We ran SevenNet-l3i5+D3(BJ) (machine-learned potential) on the point defect V_Au (q = 0) (site 3 of 3) in orthorhombic Cs4Au3Ag [Pmm2] (32-atom cell, μi = μi(pure element)) (remark: doubtful: it relaxed to a cell whose proportions differ from the given one's by over 8%) and found that its ΔEf is 0.49 eV.

We ran rMS-RPBEl on a neutral Nb-on-Ta antisite in TiTa2NbC4 [P4/mmm] (32-atom cell, from the pure elements) (remark: doubtful: it includes the strain energy of another functional's geometry) and found that its ΔEf is 0.07 eV.

When the point defect H_i (q = 0) in tetragonal GaAl6As7 [I-4m2] (28-atom cell, μi = μi(pure element)) is calculated with PET-OMat-S (machine-learned potential), the ΔEf is 1.52 eV.

We ran optB88-vdW on the point defect Hg_Cd (q = 0) in rhombohedral CdHg3S2Te2 [R3m] (32-atom cell, μi = μi(pure element)) (remark: doubtful: it includes the strain energy of another functional's geometry) and found that its ΔEf is 0.76 eV.

We ran SOGGA on the point defect Co_Al (q = 0) (site 3 of 3) in tetragonal Co4PtAl5 [P4/mmm] (40-atom cell, μi = μi(pure element)) (remark: doubtful: it includes the strain energy of another functional's geometry) and found that its ΔEf is 2.07 eV.

We ran PBEsol on a neutral native vanadium interstitial in trigonal TlMnVBr6 [P312] (27-atom cell, μi = μi(pure element)) and found that its ΔEf is 1.22 eV.

We ran PET-OMat-S (machine-learned potential) on the point defect P_i (q = 0) in trigonal In2Ga2PSb3 [P3m1] (32-atom cell, μi = μi(pure element)) and found that its ΔEf is 1.84 eV.

When the point defect V_Ge (q = 0) in monoclinic Ca2AlGeP [P21/m] (30-atom cell, μi = μi(pure element)) is calculated with PBEsol (remark: doubtful: it relaxed to a cell whose proportions differ from the given one's by over 8%), the ΔEf is 2.23 eV.

When the point defect Se_S (q = 0) in monoclinic Sc4PSe2S [P2/m] (32-atom cell, μi = μi(pure element)) is calculated with HSE06 (remark: doubtful: it includes the strain energy of another functional's geometry), the ΔEf is 0.58 eV.

We ran LDA on the point defect V_Ge (q = 0) in tetragonal La2AlGe2 [P4/mbm] (30-atom cell, μi = μi(pure element)) (remark: doubtful: it includes the strain energy of another functional's geometry) and found that its ΔEf is 1.93 eV.

When a neutral Hf vacancy in Hf2CoAl3 [P63/mmc] (36-atom cell, from the pure elements) is calculated with HSE06 (remark: doubtful: it includes the strain energy of another functional's geometry), the ΔEf is 2.88 eV.

When the point defect V_Cu (q = 0) in tetragonal KCuH2 [I-42d] (32-atom cell, μi = μi(pure element)) is calculated with AM05 (remark: doubtful: it includes the strain energy of another functional's geometry), the ΔEf is 1.11 eV.